Simulation summary

1. alpha-quartz SiO₂ (No. 154), Ir_Si center, charge -3, spin 1, about C1 symmetry, nucleus: O with 1 Si at 1.69 Å and 1 Ir at 1.91 Å, part of the defect, 1.91 Å from the atom with the most spin: DD-PBE0 on HSE06 geometries (remark: the ground state is unsure) ¹⁷O A_iso -9.83 MHz, A_dip(¹⁷O) (A∥ = A_iso + 2A_dip) -13.1 MHz, ∫(ρ↑ − ρ↓) dV over the atom's Voronoi cell 0.164 electrons